Computed values

SnHfO<sub>4</sub> in I4<sub>1</sub>/a by optB88-vdW => calculated band gap 3.06 eV
ε-GaTe by rev-vdW-DF2 => elastic constant C33 28.85 GPa, elastic constant C44 9.65 GPa, Poisson's ratio (Hill average) 0.241
ZrNb<sub>3</sub> in Cmmm by LAK => density of states within about 0.2 eV of the Fermi level 1.440 states/eV per atom, mean Fermi velocity 3.846 10⁵ m/s
Pb<sub>4</sub>SnS<sub>3</sub>Se<sub>2</sub> in I4mm by DFT (PBEsol) => formation energy -0.52 eV/atom